crystal & space group & system & method & remark & result \\
\hline
rutile GeO$_2$ & P4$_2$/mnm & Mo atom occupying a Ge lattice site (MoGe) & hybrid DFT (HSE06) & - & zero-phonon line for hole capture in charge state 0 2.45 eV; structural relaxation energy after a defect of charge 0 captures a hole 0.82 eV; avg. phonon energy (h⁺ capture at q = 0) 94 meV; lower-bound estimate of the Huang–Rhys parameter S for hole trapping in charge state 0 8.7; classical barrier ΔE$_b$ for non-radiative hole capture in the 0 charge state 0.81 eV; luminescence peak if a centre of charge 0 captures a hole radiatively 1.63 eV \\
alpha-Ga$_2$O$_3$ & - & As atom occupying a Ga lattice site (AsGa), charge state 0, 1×10²⁰ defects per cm³ & r2SCAN + T-matrix and Boltzmann transport & this method missed its lab check; may not be converged in the phonon mesh & lattice thermal conductivity perpendicular to the c axis at 300 K 13.6 W/(m K); κ$_{ph}$(300 K) along c 14.9 W/(m K) \\
a-InGaZnO (In:Ga:Zn = 1:1:4) & - & Zn atom (bonded to 4 O at 1.93 to 2.03 Å), melt-quench model no. 4, without defects & r2SCAN with semicore states & such values missed their lab check; a learned potential made the glass & ⁶⁷Zn C_Q -13.7 MHz \\
InGaZnO$_4$ (amorphous) & - & O atom (of a hydroxyl; neighbours Ga at 2.09 Å (which has 5 O), In at 2.11 Å (5 O), Zn at 2.23 Å (5 O); H at 0.991 Å; 0.99 Å from the defect) at interstitial H (charge +1; as a hydroxyl; nearest metals In at 2.5 Å, Ga at 2.6 Å, Ga at 2.7 Å, Zn at 2.7 Å and In at 3.0 Å), spectral broadening 1 eV, measured ZnO peak used as the energy calibration standard & r2SCAN with a full core hole & not checked against measurements; a learned potential made the glass & O K-edge XANES peak height (absolute cross section, peak 1 of 2) 1.26 Mb; O K-edge absorption cross section at the 2nd of 2 peaks 1.21 Mb \\
reaction [Fe(C$_2$H$_3$O$_2$)(H$_2$O)$_5$]²⁺ + C$_2$H$_3$O$_2$⁻ ⇌ [Fe(C$_2$H$_3$O$_2$)$_2$(H$_2$O)$_4$]⁺ + H$_2$O in aqueous solution & - & ligand, in any protonation state: acetate & r2SCAN-D4/SMD//B3LYP-D4 with 12 explicit outer waters & the same calculation in ωB97M-V/SMD missed its lab check; the method's mean absolute error on like measurements is 1.9 log units & decadic logarithm of the complexation constant at 25 °C 4.2 \\
3C-SiC & - & Ni atom occupying a Si lattice site (NiSi), net magnetization 2 μB (q = 0), 3 μB (q = -1) & DFT (r2SCAN) & such barriers missed their lab check, and real ones can be far lower & classical thermal barrier for electron capture from the 1D configuration-coordinate model, starting charge state 0 0.30 eV; Marcus barrier for conduction-band electron capture by the 0 charge state 0.39 eV; hole capture barrier from Marcus theory (initial charge state -1) 0.37 eV \\
CaAuCd & Pnma & r2SCAN-relaxed structure, b < a < c & PBEsol + Boltzmann transport with a constant relaxation time & the same calculation in r2SCAN missed its lab check on Hall coefficients for a constant mean free path; a component's sign depends on the scattering that is assumed & ordinary R$_H$ (B ∥ a, B → 0, 295 K) 3.75 ×10⁻¹⁰ m³/C; ordinary Hall coefficient R$_0$ at 295 K in a weak field parallel to b (negative for electron-like carriers) -1.98 ×10⁻¹⁰ m³/C; low-field ordinary Hall coefficient R$_H$ at 295 K for B ∥ c -0.183 ×10⁻¹⁰ m³/C; low-field ordinary Hall constant at 295 K, averaged over field directions (positive if hole-like) 0.530 ×10⁻¹⁰ m³/C \\
SrTiO$_3$ (perovskite, 8 f.u. cell, 6 Y in place of Sr, 6 Al in place of Ti) & - & unstressed Pm structure, one quasi-random configuration, a ≤ b ≤ c in pseudocubic notation & DFT (PBEsol) & the same calculation in r2SCAN+rVV10 missed its lab check; omits the quantum motion that keeps real SrTiO3 non-polar & soft phonon frequency for polarization along a 192 cm^-1; ω$_{soft}$ (E ∥ b) 215 cm^-1; frequency of the soft mode polarized along c 212 cm^-1; soft-mode dielectric strength normalised to the sum over all polar phonons (E ∥ a) 0.27; soft-mode fraction of the ionic dielectric tensor component ε$_{ion}$,bb 0.12; fraction of the c-axis ionic permittivity due to the soft mode 0.15 \\
gas-phase reaction ZrEt3 → ZrEt2 + Et & - & - & PBE0-D3(BJ) & not checked against measurements; a ground state's spin is unsure & bond dissociation enthalpy, ΔH_298 257.5 kJ mol⁻¹; ΔrS(298 K, 1 bar) 146 J/(mol K) \\
α-cristobalite SiO2(101) with 4.9 single silanols per nm² & - & N atom (in C4H14HfN3; bonded to 2 H and Hf; accepting an H bond from O) of the adsorbed product of the step O-Hf(C5H5)(NMe2)2* + NH3 → O-Hf(NH2)(NMe2)2* + CpH (earlier: HfCp(NMe2)3 binds at O-H and loses NMe2 as HNMe2), coverage 0.61 per nm² & r2SCAN+rVV10 & the product may have lower forms & N–H bond length 1.01 Å; N–Hf bond length 2.10 Å; H-bond distance as acceptor, measured to the H on the donor O 1.71 Å; vertical position with respect to the top non-H surface atom prior to adsorption 1.5 Å \\
interstitial oxygen in amorphous indium zinc oxide (In:Zn = 1:3) & - & at a site where it rests at charge 0 as a peroxide ion, with O bonded to Zn at 2.06 Å, Zn at 2.06 Å, In at 2.40 Å, and O bonded to Zn at 1.96 Å, Zn at 2.16 Å, Zn at 2.24 Å, Fermi level at the conduction band minimum, against ½O2 & hybrid DFT (HSE06) & a learned potential made the glass; not checked against measurements, and a related check on crystals missed; one site in one model & formation energy in charge state 0 0.76 eV \\
initially bare diamond(100), with symmetric dimers (2×1), after adsorbing 7.9 H per nm² & - & removal of one surface atom as CH(g), 1.01 nm² cell & HSE06//r2SCAN+rVV10 & not checked against measurements; an upper bound; r2SCAN+rVV10's magnetism here may be an artefact & lowest removal energy found among the sites, with any ligands supplied by the surface 10.66 eV \\
TiCl$_4$ on the Ge(100)-(2×1):Cl surface, one Cl on every dimer atom & - & intact molecule, surface coverage 0.78 nm^-2 & r2SCAN+rVV10 & - & min. nonbonded d(Ti···Cl), Ti in adsorbate, Cl in surface 3.76 Å; largest adsorption-induced change in Ti-Cl bond length 0.005 Å \\
HfCp(NMe2)3 adsorbed on bare Mo(110) & - & intact molecule, surface coverage 0.89 nm^-2 & vdW-DF2 & - & length of the shortest adsorbate-to-surface N-Mo bond 2.38 Å \\
CH$_2$CC on Al/Rh-terminated RhAl(110) & - & - & RPBE//rev-vdW-DF2 & the same calculation in rev-vdW-DF2 missed its lab check & reaction energy of formation from gaseous CH$_4$ and gaseous H$_2$ 5.38 eV \\
thermal-mode ALD of Al$_3$Sc, step 1 ScI$_3$, step 2 Al(C$_2$H$_5$)$_3$, on the Al$_3$Sc(111) growth surface with both Al and Sc in the terminating layer & - & doses: 10 Pa for 2 s then 100 Pa for 10 s, with 5 s purges & a mean-field microkinetic model on RPBE//rev-vdW-DF2 (worse than guessing on published processes) & this model missed its lab check; no growth of Al3Sc; that may be false, as this functional puts deposition too far uphill & net GPC (Al, 100 °C) 0.00 atoms/nm²; net GPC (Sc, 100 °C) 0.00 atoms/nm² \\
D023 HfAl$_3$ & - & - & optB88-vdW//rev-vdW-DF2 & - & harmonic formation enthalpy at 298 K -0.401 eV atom⁻¹ \\
clean Si(111)-2×2 with adatoms & - & band of the scissor of BH2 bonded to Si (one mode per cell) at the reacting site after the step BH3(g) → BH2* + H* (at an adatom and the nearest rest atom (bare Si and bare Si)), 1.5 nm² cell & r2SCAN+rVV10 & the product may have lower forms & harmonic vibrational frequency 1126 cm^-1; harmonic wavenumber ν̃ of the deuterated analogue (D instead of H) 860 cm^-1 \\
V$_8$N & P4$_2$/mnm & - & rev-vdW-DF2 & - & phonon cutoff frequency ν$_{max}$, excluding LO–TO splitting 716 cm^-1; zero-point vibrational energy 0.050 eV atom⁻¹; phonon entropy at 298 K per mole of formula units 207.6 J/(mol K) \\
zinc-blende GaSb & - & Ge atom occupying a Sb lattice site (GeSb), 1E20 defects/cc, defect charge -1, free-carrier scattering off & HSE06 (partly with r2SCAN force constants) + T-matrix and Boltzmann transport & the same calculation in r2SCAN missed its lab check on dopants that give free carriers; the defect's scattering is probably a little low & LTC at 300 K with the defect modelled solely by changes in interatomic force constants 38.3 W/(m K) \\
anatase TiO$_2$ & - & Al–vacancy defect pair (AlTi–VO), charge +2, spin 1/2, about C1 symmetry, nucleus: O with 3 Ti at 1.93 to 1.99 Å, 2.71 Å from the atom with the most spin & hybrid DFT (HSE06) & the defect's images may have set the spin's place & p contribution to the site's PAW-sphere spin magnetisation 0.034 electrons \\
gas-phase dissociation Hf(MeCp)2Me(OMe) → Hf(MeCp)2(OMe) + CH3 & - & - & B2GP-PLYP-D3(BJ)//ωB97X-D3(BJ) & not checked against measurements & bond strength (BDE, 0 K) 2.81 eV \\
gas-phase dissociative electron attachment e⁻ + SiH2(SiMe3) → SiH(SiMe3) + H⁻ & - & - & ωB97M-V//ωB97X-D3(BJ) & not checked against measurements & thermodynamic threshold (T = 0 K) 2.26 eV \\
RuO4 adsorbed on bare NiSi(010), in the setting Pnma, whose b is the shortest axis & - & coverage 0.89 per nm², intact & r2SCAN+rVV10 & partly dissociated, with a bond stretched by over 18%; the thin slab distorts; the surface is metastable, as it has a lower form; at best metastable, as a reacted form is lower in r2SCAN+rVV10 & length of the shortest adsorbate-to-surface Ru-Ni bond 2.76 Å; length of the shortest adsorbate-to-surface O-Ni bond 1.84 Å; length of the shortest adsorbate-to-surface O-Si bond 1.60 Å; largest adsorption-induced change in Ru-O bond length 0.394 Å \\